HSE06 gives KMgCoH6 (P312) a calculated Eg of 4.28 eV.
r²SCAN+rVV10 predicts that NaPuTeSe (R3m) has a Pu magnetic moment of 4.86 μ_B, a Te magnetic moment of -0.09 μ_B and a Se magnetic moment of -0.07 μ_B.
r²SCAN predicts that Cu3SbSe3 (Pnma) has a Cu 3d orbital occupancy per atom of 9.8, a centre of gravity of the occupied Cu 3d states with respect to the top of the valence band of -2.26 eV, a Sb 5s orbital occupancy per atom of 1.8, a centre of gravity of the occupied Sb 5s states with respect to the top of the valence band of -9.19 eV, a Sb 5p orbital occupancy per atom of 2.7 and a Se 4p orbital occupancy per atom of 4.7.
r²SCAN gives Hf3TaAl2C2 (P3m1) a bulk modulus B0 of 159 GPa.
r²SCAN+rVV10 shifted to the HSE06 gap predicts that Zn4MnTe5 (P3m1) has a calculated optical absorption onset relative to Eg of 0.23 eV, a direct optical absorption onset E_onset at 10 μm⁻¹ of 3.14 eV, a direct absorption coefficient at 589 nm of 0.00 per μm and a photovoltaic efficiency limit of a 0.5 μm film from direct optical transitions of 11.6 %.
r²SCAN predicts that La2PdGa3 (Fmmm) has a N(EF) of 0.69 per eV per atom.
r²SCAN+rVV10 predicts that Er4Sb3 (I-43d) has an Er 5d projected DOS at the Fermi level (states/eV per Er atom) of 1.29, a Sb 5s projected DOS at the Fermi level (states/eV per Sb atom) of 0.009 and a Sb 5p projected DOS at the Fermi level (states/eV per Sb atom) of 0.14.
r²SCAN predicts that PbMgCd2F8 (P2/m) has an effective mass of holes at an angle of 12° to [10−1] of 0.85 m₀, a hole effective mass along b of 1.6 m₀ and an effective mass of holes at an angle of 11° to [101] of 12 m₀.
r²SCAN gives Pd6BiSe (R-3m) a ΔHf of -0.15 eV per atom.
r²SCAN gives Ca2Hf7O16 (R-3) an ab-plane effective electron mass of 5.5 m₀ and an electron effective mass along c of 3.6 m₀.
r²SCAN gives Y3Pd2Sn3 (P-62m) a L* value of 76, a redness (a*) of 5, a b* value of 1 and a chroma C* of 6.
r²SCAN+rVV10 predicts that La4AuTe2Se (P2/m) has an unscreened free-electron (Drude) plasma energy of 2.48 eV, a lowest unscreened intraband plasma energy over electric-field directions of 1.89 eV, a lowest plasmon frequency of 10.94 eV, a plasmonic figure of merit −ε′/ε″ at 633 nm of 0.07, a solar absorptance at zero transmittance of 58 % and a visible light transmittance of a 10 nm film of 67 %.
r²SCAN+rVV10 shifted to the HSE06 gap predicts that CsGeAsCl6 (P312) has a refractive index n (λ → ∞) of 1.95, an electronic contribution to the dielectric constant of 3.80, a 589 nm refractive index of 2.03, a birefringence Δn at long wavelengths of 0.026, a refractive-index anisotropy at 589 nm of 0.035 and an Abbe value of 16.
r²SCAN predicts that CaMgIr4 (F-43m) has an Ir magnetic moment of 0.24 μ_B.
r²SCAN gives Ti4C2S (Cmcm) (remark: metallic, and in good metals electrons carry most of the heat) a bulk-to-shear modulus ratio of 1.80, a longitudinal speed of sound of 8.28 km/s, a vt of 4.68 km/s, a Debye-averaged speed of sound of 5.21 km/s, a θ_Debye of 671 K and a κ_min of 1.8 W/m-K.
r²SCAN predicts that half-Heusler VCoSb has an ε2^inter(0.5 eV) of 28, an ε2^inter(0.75 eV) of 12, an ε2^inter(1 eV) of 9.3, an ε2^inter(1.25 eV) of 12, an ε2^inter(1.5 eV) of 14 and an ε2^inter(2 eV) of 19.
r²SCAN predicts that Hf4InSn (Cmmm) has a calculated Eg of 0.00 eV.
r²SCAN+rVV10 predicts that KTl2Np3S8 (R3m) has a shortest Np–S bond length of 2.65 Å, a shortest Tl–S bond length of 2.90 Å and a shortest K–S bond length of 3.01 Å.
r²SCAN predicts that BaSr2Ga2Sn2 (Immm) has a ρ × λ (worst axis) of 237 ×10⁻¹⁶ Ω m².
r²SCAN+rVV10 gives Rb2PdBr2Cl2 (Cmmm) a shortest Pd–Cl bond length of 2.32 Å, a shortest Pd–Br bond length of 2.46 Å and a shortest Rb–Cl bond length of 3.31 Å.
r²SCAN gives MgZr3Pd4 (I4/mmm) a Zr 4d orbital occupancy per atom of 3.0, an occupied Zr 4d band center relative to the Fermi level of -2.35 eV, a Pd 4d orbital occupancy per atom of 9.3 and an occupied Pd 4d band center relative to the Fermi level of -3.68 eV.
r²SCAN+rVV10 predicts that Ba2Ge2Bi (P4/mbm) has an unscreened free-electron (Drude) plasma energy of 2.91 eV, a lowest unscreened intraband plasma energy over electric-field directions of 2.79 eV, a lowest plasmon frequency of 11.54 eV, a plasmonic figure of merit −ε′/ε″ at 633 nm of 0.09, a solar absorptance at zero transmittance of 49 % and a visible light transmittance of a 10 nm film of 29 %.
r²SCAN predicts that Ti6ZnTe2 (P-62m) has an ε2^inter(0.5 eV) of 74, an ε2^inter(0.75 eV) of 55, an ε2^inter(1 eV) of 43, an ε2^inter(1.25 eV) of 32, an ε2^inter(1.5 eV) of 27 and an ε2^inter(2 eV) of 21.
r²SCAN gives Na2BeSiO4 (P21/c) an elastic tensor component C44 of 52.6 GPa, an elastic tensor component C55 of 63.4 GPa, an elastic tensor component C66 of 64.7 GPa, an elastic tensor component C15 of -1.2 GPa, an elastic tensor component C25 of 9.5 GPa and an elastic tensor component C35 of -12.0 GPa.
r²SCAN+rVV10 predicts that C7H8Br3N (P21/c) has an electron effective mass me* at 13° from the (001) normal of 5.3 m₀, a conduction-band effective mass along b of 12 m₀ and an electron effective mass me* at 13° from a of 16 m₀.
r²SCAN+rVV10 gives NaLiPu2Se4 (Cmcm) an electric field gradient (EFG) Vzz at sodium nuclei of 0.45 ×10²¹ V/m², an asymmetry parameter of the electric field gradient at Na of 0.40, a modulus of the sodium nuclear quadrupole coupling e²Qq/h of 1.12 MHz, a highest zero-field quadrupole resonance frequency of the Na nuclei of 0.575 MHz, an electric field gradient (EFG) Vzz at lithium nuclei of 0.05 ×10²¹ V/m² and an asymmetry parameter of the electric field gradient at Li of 0.66.
r²SCAN+U shifted to the HSE06 gap gives RaSrMnAmO6 (F-43m) a refractive index n (λ → ∞) of 2.41, an electronic contribution to the dielectric constant of 5.79, a 589 nm refractive index of 2.67, a direct optical absorption onset E_onset at 1 μm⁻¹ of 2.70 eV, a calculated optical absorption onset relative to Eg of 0.59 eV and a direct optical absorption onset E_onset at 10 μm⁻¹ of 2.79 eV.
r²SCAN+rVV10 gives Bi3Te4O10Cl5 (C2/m) a Bi 6s orbital occupancy per atom of 1.9, a centre of gravity of the occupied Bi 6s states with respect to the top of the valence band of -8.39 eV, a Bi 6p orbital occupancy per atom of 1.3, a centre of gravity of the occupied Bi 6p states with respect to the top of the valence band of -3.88 eV, a Te 5s orbital occupancy per atom of 1.4 and a centre of gravity of the occupied Te 5s states with respect to the top of the valence band of -8.75 eV.
r²SCAN predicts that Pd2Pt3Al2 (C2/m) has a Pd 4d orbital occupancy per atom of 9.3, an occupied Pd 4d band center relative to the Fermi level of -3.20 eV, a Pt 5d orbital occupancy per atom of 9.1, an occupied Pt 5d band center relative to the Fermi level of -3.41 eV, an Al 3p orbital occupancy per atom of 2.1 and an occupied Al 3p band center relative to the Fermi level of -4.45 eV.
r²SCAN+U gives YbNi2F8 (C2) a calculated Eg of 0.55 eV.
r²SCAN predicts that Bi4Ta2O11 (P-1) has an effective hole mass along a direction 11 degrees from the crystallographic b axis of 2.5 m₀, an effective mass of holes at an angle of 17° to [1−11] of 8.9 m₀ and a hole mass 25° off the bc-plane normal of 14 m₀.
r²SCAN+rVV10 predicts that Ba2MgPt3Sb4 (P-4m2) has a Ba 5d projected DOS at the Fermi level (states/eV per Ba atom) of 0.21, a Pt 5d projected DOS at the Fermi level (states/eV per Pt atom) of 0.26, a Sb 5s projected DOS at the Fermi level (states/eV per Sb atom) of 0.026 and a Sb 5p projected DOS at the Fermi level (states/eV per Sb atom) of 0.32.